First-principles data

Ge₂Se₃ in R-3m, No. 166, phosphorus substitutional on selenium (PSe) (6-fold site), 1/21 substitution by HSE -> D(E) averaged from about 0.4 eV below to about 0.4 eV above EF 0.316 states/eV per atom